According to r2SCAN+rVV10, HNMe2 adsorbed on zinc-blende ZnS(110), with one H2S for each top Zn, a third of them split into SH and H (adsorbed without dissociation, 0.82/nm²) (remark: the surface is metastable, as it has a lower form; at best metastable, as a reacted form is lower in r2SCAN+rVV10) has a deformation energy of the substrate of 0.02 eV, a distortion energy of the adsorbate, E_dist,ads of 0.00 eV, an adsorbate-surface interaction energy E_int at the adsorbed geometry of -0.47 eV and a nonlocal dispersion contribution to the adsorption energy of -0.22 eV.
At the DD-PBE0 on HSE06 geometries level, Ag on Zn's site next to N on O's site in wurtzite ZnO (space group P63mc) (charge 0, spin 1, about C1 symmetry, nucleus: Zn with 3 O at 1.95 to 1.98 Å and 1 N at 1.98 Å, 1.98 Å from the atom with the most spin) (remark: the ground state is unsure; the sign means little, as η is near 1) shows a zinc-67 nuclear quadrupole coupling constant (NQCC) of 5.35 MHz.
At the DFT-r2SCAN level, an O atom (bonded to 1 Ga and 3 Zn; to 1 Ga and 2 Zn without the defect; 3.46 Å from the defect) at interstitial H (charge -1; as a hydroxyl; nearest metals Zn at 2.6 Å, Zn at 2.7 Å, Zn at 2.9 Å, Ga at 3.0 Å and In at 3.2 Å) in amorphous In-Ga-Zn oxide (In:Ga:Zn = 1:3:6) (remark: not checked against measurements; a learned potential made the glass; it may ionize in a larger cell; metals trap two of the electrons, and in HSE06 such forms are almost never as stable as charge +1; without the cell's charged background, about 0.2 eV higher per unit of positive charge; with the core hole its sign may differ) shows an initial-state O 1s binding energy relative to the average for oxygen in the defect-free film of 0.41 eV and a defect-induced initial-state shift in the O 1s binding energy of the same atom of 0.26 eV.
At the DFT-r2SCAN level, Ga on Si's site next to Sn on Si's site in diamond cubic Si (space group Fd-3m) (in its lowest form at each charge) shows an Ω_rel at q = 0 of 14.4 Å^3, a slope of the defect formation energy versus biaxial strain in the (001) plane (tensile positive) for charge state 0 of -110 meV/%, a lowest slope of formation energy vs. tensile strain among defect orientations, uniaxial stress along [110], charge 0 of -79 meV/% and a highest slope of formation energy vs. tensile strain among defect orientations, uniaxial stress along [110], charge 0 of -24 meV/%.
At the detailed balance with unit sticking on optB88-vdW//rev-vdW-DF2 level, SiCl2 adsorbed on Rh(100) (remark: the same calculation in rev-vdW-DF2 missed its lab check on binding energies; some starts fell apart, so it may be short-lived) shows a log10 of the desorption rate constant in s⁻¹ at 200 °C of -19.6, a log10 of the desorption rate constant in s⁻¹ at 300 °C of -13.3 and a log10 of the desorption rate constant in s⁻¹ at 400 °C of -8.9.
According to LAK ΔSCF on r2SCAN geometries, a Ga atom (with a share of the trapped electrons; neighbours O at 1.90, 1.91 and 1.92 Å; nearest metal In at 2.68 Å; 2.62 Å from the defect) at an O vacancy holding one H (charge -1; as H on metal; the missing O was bonded to 3 Ga; nearest metals Ga at 2.0 Å, Ga at 2.0 Å, Ga at 2.6 Å, In at 3.2 Å and Ga at 3.3 Å) in amorphous In-Ga mixed oxide with a molar In-to-Ga ratio of 1:2 (remark: not checked against measurements; a learned potential made the glass; metals trap two of the electrons, and in HSE06 such forms are almost never as stable as charge +1; without the cell's charged background, about 0.2 eV higher per unit of positive charge) has a Ga 2p BE shift vs. mean Ga BE of the defect-free film of -0.87 eV.
At the rev-vdW-DF2 level, Si2H6 adsorbed on Si-terminated tetragonal WSi2(112) precovered with 9.6 Si per nm² (1.24 nm² cell) (remark: the surface itself rearranges) shows a q_ads (Bader) of -0.05 e, an adsorption-induced work function shift Δφ of -0.09 eV and a highest unscaled harmonic adsorbate frequency ω_max of 2155 cm-1.
At the rev-vdW-DF2 level, the band of the C-H stretch of CH3 bonded to Mo and Si (the 2nd highest in wavenumber of 3 such; one mode per cell) at the reacting site before the step F* + SiMe3* → SiMe3F (earlier: SiMe3F dissociates at its bond to F) on adsorbate-free Mo(110) (1.1 nm² per periodic cell) (remark: such values missed their lab check in r2SCAN+rVV10) shows a harmonic frequency of 2598 cm-1.
At the DFT-r2SCAN level, an O atom (bonded to 3 Ga; 3.93 Å from the defect) at an O vacancy (charge +2; the missing O was bonded to 3 Ga; nearest metals Ga at 2.2 Å, Ga at 2.5 Å, Ga at 2.5 Å, Ga at 3.0 Å and Ga at 3.6 Å) in amorphous Ga2O3 (remark: not checked against measurements; a learned potential made the glass; without the cell's charged background, about 0.2 eV higher per unit of positive charge; with the core hole its sign may differ) shows an initial-state O 1s binding energy relative to the average for oxygen in the defect-free film of 0.02 eV and a defect-induced initial-state shift in the O 1s binding energy of the same atom of -0.07 eV.
At the HSE06 + transition-state theory with r2SCAN prefactors level, F_i in a-Ga-Zn-O (Ga:Zn = 5:1) (site average) (remark: a learned potential made the glass; not checked against measurements; a lower hop is often missed; one hop doesn't show how mobile it is) shows a log10 of the lowest-barrier hop rate per second, charge -1, F moving to another site, at 100 °C of 1.4, a log10 of the lowest-barrier hop rate per second, charge -1, F moving to another site, at 250 °C of 4.7 and a log10 of the lowest-barrier hop rate per second, charge -1, F moving to another site, at 400 °C of 6.5.
At the harmonic transition-state theory on r2SCAN+rVV10//rev-vdW-DF2 level, the reaction HCl* → Cl* + H* on Ru/Si-terminated CsCl-type RuSi(110) precovered with 3.1 Cl per nm² (0.97 nm² cell) (remark: the same calculation in rev-vdW-DF2 missed its lab check on clean surfaces' barriers; an adsorbed state may be short-lived) shows a log10 of the forward rate constant in s⁻¹ at 200 °C of 12.5, a log10 of the forward rate constant in s⁻¹ at 300 °C of 12.4 and a log10 of the forward rate constant in s⁻¹ at 400 °C of 12.4.
According to optB88-vdW//rev-vdW-DF2, an adlayer of AlCl on Al/Cu-terminated η2-CuAl(001) (axes b < c < a) (1.23 nm² cell) (remark: not checked against measurements) has an average chemisorption or physisorption energy per adsorbate at 6.5 per nm², negative if bound of -1.98 eV and an average chemisorption or physisorption energy per adsorbate at 8.1 per nm², negative if bound of -1.92 eV.
According to HISS, H_i in a-In-W-O (In:W = 5:1) (E_F at CBM, ½H2 as reference state, 165-atom structure no. 2) (remark: a learned potential made the glass; not checked against measurements) has an E_f at the most stable site (q = +1) of -0.71 eV and a formation energy E_f at the most favorable site for charge -1, with the -1 state restricted to the hydride of 0.00 eV.
At the binary-encounter-Bethe (BEB) theory on G0W0 levels//ωB97X-D3(BJ) level, gaseous MoCl5(NMe3) (name: pentachloro(trimethylamine)molybdenum) (remark: not checked against measurements) shows a rate coefficient for ionization by electron impact (Maxwell–Boltzmann distribution, k_BT_e = 2 eV) of 7.9e-16 m³/s, a rate coefficient for ionization by electron impact (Maxwell–Boltzmann distribution, k_BT_e = 3 eV) of 6.9e-15 m³/s, a rate coefficient for ionization by electron impact (Maxwell–Boltzmann distribution, k_BT_e = 5 eV) of 4.7e-14 m³/s and a rate coefficient for ionization by electron impact (Maxwell–Boltzmann distribution, k_BT_e = 10 eV) of 2.5e-13 m³/s.
According to ωB97M-V/SMD//B3LYP-D4, the second saddle point on the path by which HF and H3O⁺ together cleave the In–O bond of the In2O3 model compound InF2(H2O)-OIn(OH)2(H2O) in water (3 further explicit waters, etchant at 1 mol/L, its parts already together, a path on which the metal first binds the new group; at this point: In-O breaks) has an In-O Wiberg bond order (bond to the leaving group) of 0.11.
At the r2SCAN with semicore states level, a Ga atom (bonded to 5 O at 1.83 to 2.22 Å) in amorphous Ga-Zn mixed oxide with a molar Ga-to-Zn ratio of 1:1 (quenched structure 7, no defects) (remark: such values missed their lab check; a learned potential made the glass) shows a nuclear quadrupole coupling constant C_Q of ⁷¹Ga of 24.6 MHz.
According to r2SCAN with semicore states, an O atom (bonded to 2 In and 2 Zn at 2.03 to 2.32 Å) in amorphous In-Ga-Zn oxide (In:Ga:Zn = 5:1:3) (defect-free, quenched sample 5) (remark: such values missed their lab check; a learned potential made the glass) has a nuclear quadrupole coupling constant C_Q of ¹⁷O of 4.33 MHz.
According to RPBE + transition-state theory with a kT/h prefactor, a Ge dangling bond (backed by three Ge) near the interface of HfO2 on Ge(001) (0.6 Å into the Ge from interface 1, the upper (001) face of Ge against HfO2, total charge 0, reaction: Ge-H → H in one of that atom's back bonds) (remark: one path at one site in one model; the bonds that change differ from those named; the reactants have a lower arrangement; not checked against measurements) has a log10(k_forward [s⁻¹]), ZPE included, at 125 °C of 11.0 and a log10(k_forward [s⁻¹]), ZPE included, at 400 °C of 12.0.
At the DFT-r2SCAN level, an In atom (bonded to 4 O; to 5 O without the defect; 2.28 Å from the defect) at an O vacancy with one H 2.2 Å away (charge -1; as H on metal; the missing O was bonded to 2 In and 2 Ga; the metals nearest to the vacant site are In at 1.5 Å, Zn at 1.7 Å, In at 2.3 Å, Ga at 2.8 Å and Ga at 3.7 Å) in amorphous In-Ga-Zn-O (In:Ga:Zn = 4:2:3) (remark: such values missed their lab check, which had only other elements; a learned potential made the glass; metals trap two of the electrons, and in HSE06 such forms are almost never as stable as charge +1) shows a ¹¹⁵In quadrupolar coupling constant C_Q of -210 MHz and an EFG tensor asymmetry of 0.52.
According to r2SCAN+rVV10, one CH4 molecule in GeS2 in non-crystalline form (in the limiting constriction of one cell, whose centre lies 2.3 Å from the nearest atom of the undistorted network, shortest contact 2.63 Å for H···S) (remark: not checked against measurements; a learned potential made the glass; the top is approximate, as no saddle converged) has a permeation activation energy E_P (maximum along the most favorable pathway through the glass, measured from the free gas) of 0.50 eV, a diffusion barrier (highest point on the lowest-barrier path through the glass, relative to the lowest-energy site) of 0.83 eV and a zero-point energy (ZPE) correction to the energy barrier for permeation of 0.07 eV.
According to DFT-HSE06, Os on the In site (OsIn) in cubic In2O3 (charge +1, spin 1, on the In site with 6 O at a mean 2.18 Å, about Ci symmetry, nucleus: O with 1 Os at 1.99 Å and 3 In at 2.22 to 2.29 Å, 1.99 Å from the atom with the most spin, mean of 2 alike) has a ¹⁷O principal hyperfine coupling constant (smallest in magnitude) of -5.12 MHz, an intermediate-magnitude principal value of the ¹⁷O hyperfine tensor of 6.41 MHz, a largest-magnitude principal value of the ¹⁷O hyperfine tensor of -7.43 MHz and a core-polarization contribution to the ¹⁷O isotropic hyperfine coupling constant of 4.71 MHz.
According to PBEsol on HSE06 geometries, the S-O pair (S_Ge–O_i) in diamond-cubic Ge (space group Fd-3m) (at the measured lattice, charge +1, spin 1/2, about C1 symmetry, nucleus: S with 3 Ge at 2.34 to 2.47 Å, part of the defect, 2.88 Å from the atom with the most spin) has a ³³S nuclear quadrupole coupling constant of 12.2 MHz and an atomic spin population (Voronoi partitioning) of 0.064 electrons.
According to r2SCAN+rVV10//rev-vdW-DF2, the reaction Hf(NH2)CpCl3* + H* → Hf(NH2)CpCl2* + HCl* on Hf/N-terminated HfN(100) (remark: the same calculation in rev-vdW-DF2 missed its lab check; a reactant or product has no intact minimum) has an E_act vs. separately adsorbed reactants of 3.69 eV.
According to r2SCAN-D4//ωB97X-D3(BJ), dissociative ionization of isolated SiCl3(hexamethyldisilazide) by electron impact, forming SiCl3 plus a rearranged hexamethyldisilazide cation and 2 electrons (hmds: bis(trimethylsilyl)amido) (remark: not checked against measurements) has an E_th (thermochemical, 0 K) of 10.19 eV.
According to binary-encounter-Bethe (BEB) theory on G0W0 levels//ωB97X-D3(BJ), gaseous SeCl4 (name: selenium tetrachloride) (remark: not checked against measurements) has an electron-impact TICS at 100 eV of 16.9 Å², an electron-impact TICS at 200 eV of 12.9 Å², an electron-impact TICS at 500 eV of 7.30 Å² and an electron-impact TICS at 1000 eV of 4.35 Å².
At the r2SCAN ΔSCF on r2SCAN+rVV10 geometries level, a C atom (in C6H14N; bonded to H, N and 2 C; one of 2 alike) of the adsorbed product of the step SiH3(NiPr2) → SiH3* + NiPr2* on clean GaAs(110) surface (at a coverage of 0.74/nm²) (remark: not checked against measurements; the product may have lower forms) shows a core-level C 1s binding-energy shift (relative to C bonded to H, N and 2 C in gaseous SiH3(NiPr2)) of -1.57 eV, an initial-state part of the C 1s shift (relative to C bonded to H, N and 2 C in gaseous SiH3(NiPr2)) of 0.06 eV and a final-state (screening) part of the C 1s shift (relative to C bonded to H, N and 2 C in gaseous SiH3(NiPr2)) of -1.63 eV.
According to r2SCAN+rVV10, the reaction Hf* + 4 F* + 2 Ga(NMe2)3(g) → Hf vacancy + HfF2(NMe2)2(g) + 2 GaF(NMe2)2(g) at a top Hf atom (originally bonded to 6 F) on amorphous HfOF2 (a-HfOF2) (1.39 nm² slab cell) (remark: this method missed its lab check on which materials etch; one site of one small amorphous model) has an overall reaction energy per atom removed of 3.74 eV.
According to r2SCAN+rVV10, the reaction O-H* + TiCl4 → O-TiCl3* + HCl (first ligand exchange) on 4H-SiC(0001) with one OH group on each top-layer Si (A_cell = 0.98 nm²) (remark: on the hexagonally stacked one of this polytype's two terraces) has a slab HOMO energy vs. vacuum after reaction (any gas-phase product removed) of -7.03 eV, an energy of the slab's lowest unoccupied state relative to the vacuum level after reaction and removal of any gas-phase product of -4.75 eV and a μ_after − μ_before for the surface in this step (per cell, outward component, without any gaseous product) of -0.67 e Å.
According to DFT-r2SCAN, SrF2 (space group Fm-3m) (fluorite-type structure, in tension along [110], other stresses relaxed) (remark: past the first instability in r2SCAN) has a transverse strain perpendicular to the loading direction and to [001] at 15% tensile strain of -4.3 %, a transverse strain perpendicular to the loading direction and to [001] at 17.5% tensile strain of -4.7 %, a transverse strain perpendicular to the loading direction and to [001] at 20% tensile strain of -5.2 %, a transverse strain perpendicular to the loading direction and to [001] at 22.5% tensile strain of -5.5 %, a transverse strain perpendicular to the loading direction and to [001] at 25% tensile strain of -5.9 % and a transverse strain perpendicular to the loading direction and to [001] at 27.5% tensile strain of -6.2 %.
According to optB86b-vdW on r2SCAN geometries, vacancy-assisted Os migration in VN (vanadium nitride) (space group P-6m2) (substitutional on the N site, paired with V_N) (remark: the same calculation in r2SCAN missed its lab check) has an activation energy for diffusion with a frozen-in vacancy concentration of 1.87 eV.
According to DFT-r2SCAN, an O atom (bonded to 4 Zn; 3.08 Å from the defect) at interstitial H (charge +1; as a hydroxyl; nearest metals Zn at 2.2 Å, Zn at 2.3 Å, Zn at 2.5 Å, Zn at 2.8 Å and Zn at 2.9 Å) in amorphous In-Zn mixed oxide with a molar In-to-Zn ratio of 1:5 (remark: such values missed their lab check; a learned potential made the glass) has a nuclear quadrupole coupling constant C_Q of ¹⁷O of 1.30 MHz and an EFG tensor asymmetry of 0.86.
According to DFT-PBEsol, the band of the Si-O stretch of OH bonded to Hf and Si (mixed with the motion of the slab's own bonds; one mode per cell) at the reacting site after the step B-O-H* + HfCl4 → B-O-HfCl3* + HCl (earlier: BCl3 binds at O-H and loses Cl as HCl, then H2O replaces the grafted group's Cl with OH, releasing HCl (twice)) on SiO2(101) (α-cristobalite, 4.9 single silanols/nm²) (1.6 nm² per periodic cell) (remark: such values missed their lab check in r2SCAN+rVV10; the product may have lower forms) has a harmonic frequency of 865 cm-1.